Q: What does DFT (r2SCAN) give for Si: the Si(001) surface with 3 Ge added, structure 6394f3?
A: The energy from the start is -0.40 eV.